According to HSE06, Au2 Ca3 Cl2 O4 Sr1 in Pm, monoclinic has a mixing enthalpy with respect to R-3m Ca2AuO2Cl and R-3m Sr2AuO2Cl of 7.822 meV/atom.